Compound, Case, Method, Remark, E(parent bulk) − E(monoclinic P21/c bulk) [meV per cation]
a free-standing (101) film of 8 cation layers cut from polar orthorhombic (Pca21) ZrO2, "polar axis c, with 1 HCl taken up on each face per 37 Å² cell, faces named by its polarization as cut", PBEsol on r2SCAN+rVV10 geometries, not checked against measurements, 52.3
"t-HfO₂ (101) slab in vacuum (P42/nmc, 5 cation layers)", "indexed with a = 3.6 Å, b = 3.6 Å, c = 5.2 Å, 4 × (O → 2 F) per 45 Å² surface cell on each side", PBEsol on r2SCAN+rVV10 geometries, not checked against measurements, 134.8
a free-standing (110) film of 6 cation layers cut from tetragonal (P42/nmc) Hf0.5Zr0.5O2, "indexed on a 3.6 × 3.6 × 5.2 Å cell, Hf and Zr in alternate planes, with 1 HF taken up on each face per 26 Å² cell", LDA on r2SCAN+rVV10 geometries, not checked against measurements, 84.7